DFT results

Rh$_{2}$P/GaN(0001) stack | r²SCAN with HSE06 band edges (remark: this method failed its lab check) | φ$_{Bn}$ 0.41 eV | φ$_{Bp}$ 2.74 eV